{"formula": "NiMnSb", "sg": "I-4m2", "xc": "PBEsol", "remark": "not the ground state", "mass density [g cm⁻³]": 7.883, "average nearest-neighbour interatomic distance [angstrom]": 2.525, "cell length a [angstrom]": 4.139, "c-axis length [angstrom]": 5.788, "mean distance d_avg of the 8 nearest atoms from the Ni site [angstrom]": 2.525, "experimental value": "NiMnSb (C1_b half-Heusler, F-43m): density 7530 kg/m³"}
{"formula": "VInY2O7", "sg": "Cm", "xc": "PBE", "remark": "doubtful", "hole effective mass mh* harmonically averaged over directions [mₑ]": 4.359}